Computed values

formula	case	theory	remark	Hirshfeld charge on the reacting O atom at the transition state [e]	Hirshfeld charge on the reacting F atom at the transition state [e]	Hirshfeld charge on the reacting H atom at the transition state [e]	shift in the cell's outward dipole moment in the adsorbed-product state, referenced to the surface before the step [e Å]
amorphous SiO2 with 2.1 OSiMe3 and 2.1 OH per nm²	etch step (*O)3Si(OH) + HF(g) → (*O)2SiF(OH) + *OH (HF breaking the Si-O back bond), at the Si that starts bonded to O at 1.60, O at 1.61, O at 1.62 and O at 1.65 Å, whose 1.60 Å bond breaks, 1.45 nm² cell	r2SCAN+rVV10	one patch of a glass that a learned potential made; one site of one small amorphous model	-0.20	-0.19	0.13	0.06